{"formula": "rhombohedral PdSi₁₂As₆", "sg": "R3̄", "case": "element: Pd", "xc": "r²SCAN, harmonic", "r2SCAN frequency of the lowest optical mode at Γ (negative values denote imaginary frequencies) [cm-1]": 45, "highest Γ-point phonon frequency without LO-TO splitting (r2SCAN) [cm-1]": 526, "lowest cell-doubling phonon frequency (r2SCAN, negative if imaginary) [cm-1]": 21, "max. imag. phonon freq. (r2SCAN, listed as negative, 0 if none) [cm-1]": 0, "maximum phonon frequency (r2SCAN) [cm-1]": 526, "mean phonon wavenumber at the r²SCAN level [cm-1]": 264}
{"formula": "orthorhombic MgNiSi", "sg": "Pnma", "xc": "DFT-r2SCAN", "width of the photon-energy interval showing hyperbolic behaviour [eV]": 0.00, "chroma √(a*² + b*²)": 11, "L*": 77, "a* (redness/greenness)": 3, "CIE 1976 colour parameter b*": 10, "smallest principal value of ħω_p [eV]": 3.59}
{"formula": "tetragonal Ga₄Si₃O₁₂", "sg": "I4̄2d", "case": "temperature: 300", "xc": "Boltzmann equation in r²SCAN", "BTE-calculated mean phonon thermal conductivity κph at 300 K using the r²SCAN functional [W/(m K)]": 9.80, "lowest directional κL at 300 K (r2SCAN) [W/(m K)]": 8.00, "highest-to-lowest directional ratio of lattice thermal conductivity κl at 300 K obtained by solving the BTE with r2SCAN force constants": 1.34, "average relative linewidth ⟨Γ/ω⟩ at 300 K from the r2SCAN phonon Boltzmann equation [%]": 1.21, "fraction of the phonon thermal conductivity carried by interband tunneling at 300 K (r2SCAN BTE) [%]": 6.16}
{"formula": "rhombohedral Cu₃Mo₃AsS₃", "sg": "R3̄", "xc": "DFT-HSE06", "calculated minimum direct band gap [eV]": 1.62}
{"formula": "tetragonal BaGeSb₂", "sg": "I4̄2d", "xc": "HSE06+D3", "calculated band gap [eV]": 0.00}
{"formula": "tetragonal Ba₂MoO₅", "sg": "P4mm", "xc": "r²SCAN, for one domain at 0 K", "absolute c-axis piezoelectric strain coefficient d33 [pC/N]": 22.6}
{"formula": "hexagonal Cr₉C₇N₂", "sg": "P6̄m2", "xc": "DFT-r2SCAN", "shear modulus G [GPa]": 284, "elastic modulus (E) [GPa]": 679}
{"formula": "tetragonal ErZr₂TaRu₄", "sg": "P4/mmm", "xc": "DFT-HSE06", "remark": "4f levels left out", "calculated band gap [eV]": 0.00}
{"formula": "cubic Sc₃HfN₄", "sg": "Pm3̄m", "xc": "DFT-r2SCAN", "root mean square Fermi velocity [10⁵ m/s]": 9.03, "intraband plasma frequency for a-axis polarisation [eV]": 5.07, "ωp (E ∥ b) [eV]": 5.07, "c-axis plasma frequency [eV]": 5.07}
{"formula": "TiN2O2F6", "sg": "P-3m1", "xc": "the Bethe-Salpeter equation for an X-ray absorption spectrum (on r²SCAN's bands)", "BSE absorption cross-section at the first O K-edge peak [Mb]": 9.79}
{"formula": "HfSe2S", "sg": "P21/m", "xc": "HSE06+D3", "mean atomic volume [A^3/atom]": 21.1}
{"formula": "hexagonal Mo₂BP₃O₁₂", "sg": "P6₃/m", "xc": "a learned potential, Reuss's bound at 300 K, on a structure that the potential relaxed and DFT didn't", "Reuss-averaged bulk modulus BR at 300 K (ML potential) [GPa]": 57.2}
{"formula": "Cu2FeRhO4", "sg": "P2/m", "xc": "r²SCAN+U", "ρ_calc [g/cm³]": 6.31, "decomposition energy (negative if stable) [meV atom⁻¹]": 1}
{"formula": "orthorhombic Li₂SiS₃", "sg": "Imm2", "case": "temperature: 300", "xc": "Boltzmann equation in PET-MAD, on a structure that the potential relaxed and DFT didn't", "MLIP-BTE fraction of phonon thermal conductivity arising from intermode tunneling at 300 K [%]": 0.93, "four-phonon scattering fraction for heat-carrying phonons at 300 K (BTE, MLIP) [%]": 13.1, "cutoff MFP giving half of the total lattice thermal conductivity at 300 K by the BTE with a machine-learned force field [nm]": 72.9, "lattice thermal conductivity along the a axis at 300 K from the Boltzmann transport equation with a machine learning interatomic potential [W/(m K)]": 23.39, "b-axis lattice thermal conductivity at 300 K (machine-learned interatomic potential, phonon BTE) [W/(m K)]": 8.68, "lattice thermal conductivity along [001] at 300 K obtained by solving the BTE with MLIP force constants [W/(m K)]": 9.70}
{"formula": "Rb2MgMnF6", "sg": "Fm-3m", "xc": "r²SCAN+U", "remark": "the magnetic order is undecided", "max. atomic moment [Bohr magnetons]": 4.29, "spontaneous magnetization [T]": 0.00, "energy gain of the FM state over the most stable alternative spin configuration [meV per magnetic atom]": 0.0}
{"formula": "trigonal BiCdTeI₃", "sg": "P3m1", "xc": "DFT-r2SCAN", "bulk elastic modulus [GPa]": 12}